Calculated properties

MgCrO4 [Cmcm], (011) surface | the study of adsorption in HSE06 (starting from r2SCAN's structures) | DFT-HSE06 adsorption energy of atomic hydrogen: -1.01 eV
(0001) MAX-phase CGaV2 surface | the study of adsorption in HSE06 (starting from r2SCAN's structures) | DFT-HSE06 adsorption energy of atomic hydrogen: -1.15 eV | DFT-HSE06 adsorption energy of atomic chlorine: -2.71 eV | HSE06 adsorption energy of H relative to that of Cl: 1.55 eV
(01-18) C4Nb3Zr surface [R-3m] | the study of adsorption in HSE06 (starting from r2SCAN's structures) | DFT-HSE06 adsorption energy of atomic hydrogen: -0.155 eV
(001) AgCuSiTe3 surface [P21/m] | the study of adsorption in HSE06 (starting from r2SCAN+rVV10's structures) | DFT-HSE06 adsorption energy of atomic hydrogen: -0.097 eV | HSE06 adsorption energy of CO: -0.01 eV | HSE06 adsorption energy difference E_ads(H) − E_ads(CO): -0.09 eV
(110) LaNb8O14 surface [Pbam] | the study of adsorption in HSE06 (starting from r2SCAN's structures) | DFT-HSE06 adsorption energy of atomic hydrogen: -0.99 eV
(101) AlGaSrTe4 surface [P4/nbm], slab: large | the study of adsorption in HSE06 (starting from r2SCAN+rVV10's structures) | DFT-HSE06 adsorption energy of atomic hydrogen: 0.49 eV
(010) Ag2CdS2Se2Sn surface [Pc] | the study of adsorption in HSE06 (starting from r2SCAN+rVV10's structures) (remark: at this coverage) | DFT-HSE06 adsorption energy of atomic hydrogen: 1.08 eV
Cd3Te2Se [Cc], (010) surface | the study of adsorption in HSE06 (starting from r2SCAN+rVV10's structures) (remark: at this coverage) | DFT-HSE06 adsorption energy of atomic hydrogen: 1.70 eV
HfTa3C4 [Pm-3m], (100) surface | the study of adsorption in HSE06 (starting from r2SCAN's structures) (remark: on one of two sides that nearly tie) | DFT-HSE06 adsorption energy of atomic hydrogen: -0.04 eV
(111) Ge2Sc surface [Cmcm] | the study of adsorption in HSE06 (starting from r2SCAN's structures) | DFT-HSE06 adsorption energy of atomic hydrogen: 0.04 eV | DFT-HSE06 adsorption energy of atomic sulfur: -1.38 eV | HSE06 adsorption energy of H relative to that of S: 1.42 eV
(101) Au5K3Pb surface [Imma] | the study of adsorption in HSE06 (starting from r2SCAN's structures) | DFT-HSE06 adsorption energy of atomic hydrogen: -0.49 eV
(001) AgCu7 surface [Pmmm] | the study of adsorption in HSE06 (starting from r2SCAN's structures) | DFT-HSE06 adsorption energy of atomic hydrogen: -0.20 eV | DFT-HSE06 adsorption energy of atomic sulfur: -1.55 eV | HSE06 adsorption energy of H relative to that of S: 1.35 eV
(001) AsCuIn2Te2 surface [I-4m2] | the study of adsorption in HSE06 (starting from r2SCAN's structures) (remark: at this coverage) | DFT-HSE06 adsorption energy of atomic hydrogen: 1.46 eV
(130) BHf4N2 surface [Cmcm] | the study of adsorption in HSE06 (starting from r2SCAN's structures) | DFT-HSE06 adsorption energy of atomic hydrogen: -1.55 eV
(010) Al3AsTe3 surface [Cm] | the study of adsorption in HSE06 (starting from r2SCAN+rVV10's structures) (remark: at this coverage) | DFT-HSE06 adsorption energy of atomic hydrogen: 0.63 eV
KPd4Sn2 [I4/mcm], (110) surface | the study of adsorption in HSE06 (starting from r2SCAN's structures) | DFT-HSE06 adsorption energy of atomic hydrogen: -0.84 eV | HSE06 adsorption energy of CO: -1.856 eV | HSE06 adsorption energy difference E_ads(H) − E_ads(CO): 1.02 eV